Simulation summary

Calculations on an O atom (bonded to Ru, and to As and Ga of the surface) of intact adsorbed RuO4 on clean GaAs(110) (adsorption density 0.74 nm⁻²) with r2SCAN+rVV10 (remark: partly dissociated, with a bond stretched by over 18%; a bond of the surface opens) yield an internuclear distance of the oxygen-ruthenium bond of 2.01 angstrom, an O(adsorbate)-As(surface) bond distance of 1.87 angstrom, an O(adsorbate)-Ga(surface) bond distance of 1.96 angstrom and a Δz above the uppermost heavy atom of the adsorbate-free surface of 0.6 angstrom.